crystal, system, theory, remark, result
amorphous SiO2 surface with an OH density of 4.1 nm⁻², "reaction O-H* + SiH3Cl → O-SiH3* + HCl, 1.45 nm² cell", ωB97M-V//r2SCAN+rVV10 with a CCSD(T) cluster correction, not checked against measurements; one patch of a glass that a learned potential made; the reference surface relaxed to a lower form; the slab has a lower form, energy change of reaction from isolated reactants to adsorbed products -0.52 eV; ΔE_rxn (separated reactants → separated products) -0.19 eV; desorption energy E_des of the gas-phase product 0.34 eV
scission of surface-bound CH2C(C)CO into surface-bound CH2CC and CO on Ru(10-15), -, rev-vdW-DF2, not checked against measurements, reaction energy with each species adsorbed separately -0.95 eV
Si0.5Ge0.5(100) 2×1 with a single H bonded to each dimer atom, "etch step (*Ge)2SiH2 + H(g) → (*Ge)SiH3 + *Ge• (H• breaking the Si-Ge back bond, from the Si side; once the site has reacted with 1 H2), at a site where one Si atom starts bonded to H at 1.49, H at 1.49, Ge at 2.38, Ge at 2.38 Å, 1.22 nm² cell", RPBE//r2SCAN+rVV10, not checked against measurements; one random arrangement of the alloy, energy of the product relative to the separated reactants -1.22 eV
MoOBr2(ads) → MoBr2(ads) + O(ads) on the Mo(321) surface, -, r2SCAN+rVV10//rev-vdW-DF2, this method puts whole depositions too far uphill; a pose with a barely broken bond is lower, reaction energy with each species adsorbed separately -0.61 eV
the reaction Ir(C2H4)(CO)3* → Ir(CO)3* + C2H4* on Ir(111), -, r2SCAN+rVV10//rev-vdW-DF2, this method puts whole depositions too far uphill; a ligand is bound by another atom than usual, reaction energy with each species adsorbed separately 0.13 eV
reaction Ti(Cp)* → Ti(cyclo[CCHCHCHCH])* + H* on Al-terminated γ-TiAl(110), -, r2SCAN+rVV10//rev-vdW-DF2, this method puts whole depositions too far uphill; the energy of spin polarization is rev-vdW-DF2's; the slab's lower magnetic state isn't used, reaction energy with each species adsorbed separately 0.26 eV
CH2C* dissociation to CHC* + H* over the hexagonal MoSi2(10-11) surface with Si termination, -, rev-vdW-DF2, not checked against measurements, reaction energy with each species adsorbed separately -0.06 eV
I transfer from adsorbed SiH2I to the Ni/Si-terminated NiSi(010) surface (unit cell with b < a < c) to give SiH2* and I*, -, rev-vdW-DF2, not checked against measurements, reaction energy with each species adsorbed separately -0.87 eV
bare β-Si3N4(0001), "reaction HfCl4 → HfCl3* + Cl* (dissociative adsorption), 1.50 nm² cell", ωB97M-V//r2SCAN+rVV10, not checked against measurements, E_rxn at the most stable site found (product vs. separated reactants) -6.46 eV
SiOC(CH3)(CHC(CH3)(O))* → acac* + Si* on the Cu(111) surface, acac: acetylacetonate, RPBE//rev-vdW-DF2, not checked against measurements, reaction energy with each species adsorbed separately 0.93 eV
bare tungsten(110), "reaction MoCp2H2 → MoH(C5H5)2* + H* (MoCp2H2 = bis(cyclopentadienyl)dihydridomolybdenum) at a full inhibitor layer of (dimethylamino)trimethylsilane (bound by SiMe3(NMe2) → SiC5H14N* + ½ H2; 2.0 per nm²), less one molecule per cell,, 1.48 nm² cell", optB88-vdW//r2SCAN+rVV10, not checked against measurements, energy change of reaction from isolated reactants to adsorbed products -3.48 eV
surface reaction chain-C6(ads) → 2 CCC(ads) on Rh(211), chain-C6: a chain of bare carbon atoms, r2SCAN+rVV10//rev-vdW-DF2, not checked against measurements; the slab's lower magnetic state isn't used, reaction energy with each species adsorbed separately -0.15 eV
amorphous Al2O3 surface with an OH density of 7.2 nm⁻², "reaction Mo(CO)6 → Mo(CO)5* + CO at a full inhibitor layer of (dimethylamino)trimethylsilane (bound by SiMe3(NMe2) + H* → SiC3H9* + C2H7N; 2.7 per nm²), 1.11 nm² cell", r2SCAN+rVV10, not checked against measurements; one patch of a glass that a learned potential made; the separated products may be too high; the slab has a lower form, ΔE_rxn (separated reactants → separated products) 1.48 eV
amorphous HfO2 surface with an OH density of 6.7 nm⁻², "reaction O-H* + Hf(NMe2)4 → O-Hf(NMe2)3* + HNMe2 (Hf(NMe2)4 = tetrakis(dimethylamido)hafnium) at a full inhibitor layer of bis(dimethylamino)dimethylsilane (bound by SiMe2(NMe2)2 + H* → SiC4H12N* + C2H7N; 1.7 per nm²), 1.19 nm² cell", r2SCAN+rVV10, not checked against measurements; includes a rearrangement of the surface; one patch of a glass that a learned potential made, energy change of reaction from isolated reactants to adsorbed products -1.22 eV; ΔE_rxn (separated reactants → separated products) -0.51 eV
the reaction HCHO* → CH2* + O* on N/Ti-terminated TiN(100), -, optB88-vdW//rev-vdW-DF2, not checked against measurements, reaction energy with each species adsorbed separately 0.23 eV
the reaction SiF* → F* + Si* on Si-terminated Mo5Si3(110), -, optB88-vdW//rev-vdW-DF2, not checked against measurements, reaction energy with each species adsorbed separately 0.55 eV
clean MgO(100), "etch step Br2(g) → Br (on 1 Mg) + Br (on 1 O) (Br2 breaking its Br-Br bond), 1.41 nm² cell", r2SCAN+rVV10, not checked against measurements; the product is barely a minimum, energy change on forming the product from the separated reactants 0.15 eV
process Al(Me-amd)(C2H5)2_ad → Al(Me-amd)(C2H5)_ad + C2H5_ad on the Al/Rh-terminated RhAl(110) slab, "Me-amd: N,N'-dimethylacetamidinate", r2SCAN+rVV10//rev-vdW-DF2, this method puts whole depositions too far uphill, reaction energy with each species adsorbed separately -0.23 eV
SiHF2* → SiF2* + H* on Co/Si-terminated CoSi(100), -, rev-vdW-DF2, not checked against measurements, reaction energy with each species adsorbed separately 0.20 eV
"Si(100)-(2×1) with one OH and one H per dimer, all OH on the same side of the dimer row", "reaction O-H* + O-SiH2Cl* → (O)2SiH2* + HCl (later ligand exchange; following O-H* + SiH2Cl2 → O-SiH2Cl* + HCl; the grafted Si is bonded to one O of the surface), 1.18 nm² cell", ωB97M-V//r2SCAN+rVV10, not checked against measurements, "reaction energy ΔEr to the isolated products 0.55 eV; reaction energy, final state = products on the surface before desorption 0.26 eV; desorption energy E_des (gaseous product) 0.29 eV"
surface step Al(CH3)2BrCl* + TaBr4* → Ta(CH3)Br4* + Al(CH3)BrCl* on the aluminum-terminated (110) face of Al3Ta, -, r2SCAN+rVV10//rev-vdW-DF2, this method puts whole depositions too far uphill, reaction energy with each species adsorbed separately 0.25 eV
bare (010) surface of α-MoO3, "ligand transfer O* + PCl3 → O-PCl2* + Cl*, which hands Cl to a top Mo atom (originally bonded to 6 O), 1.29 nm² cell", RPBE//r2SCAN+rVV10, not checked against measurements; a structure isn't fully relaxed; its electronic state is in doubt; the slab may be too thin, energy of the product relative to the separated reactants 1.63 eV
reaction TiCp2* → Ti(Cp)* + (Cp)* on Si-terminated C54-TiSi2(111), -, rev-vdW-DF2, this method puts whole depositions too far uphill; the surface itself rearranges, reaction energy with each species adsorbed separately -0.81 eV
adsorbate-free Co(0001), "etch step HBr(g) → Br (on 3 Co) + H (on 3 Co) (HBr breaking its H-Br bond), 0.84 nm² cell", rev-vdW-DF2//r2SCAN+rVV10, not checked against measurements, energy of the product relative to the separated reactants -2.14 eV